Simulation summary

Calculations on CaCuAuSn2 (P2/m) (1 + 1 superlattice) with r²SCAN yield a DOS within ~0.4 eV of E_F of 0.359 states/eV per atom. Calculations on B82-Zr2Al (P6_3/mmc, #194) with DFT-LDA yield a DOS within ~0.4 eV of E_F of 0.927 states/eV per atom.